Calculated properties

W4N3 (tungsten nitride) (I4/mmm, #139), at p = 4 GPa
functional: PBE
atomic volume: 11.1 A^3/atom

wurtzite BeS (P6_3mc, #186)
functional: PBEsol
atomic volume: 14.2 A^3/atom